DFT results

| Compound | Space group | Theory | Remark | Alloy formation enthalpy from the R3m parent compounds InGaZnO4 and InAlZnO4 [meV atom⁻¹] |
|---|---|---|---|---|
| In3Al2GaZn3O12 | No. 8 | DFT (PBE) | - | -1.996 |
| In3AlGa2Zn3O12 | No. 8 | DFT (PBEsol) | - | -1.176 |
| In2AlGaZn2O8 | No. 160 | MACE-MPA-0+D3(BJ) (machine-learned potential) | doubtful: the cell and its end members may not have kept one structure | 1.755 |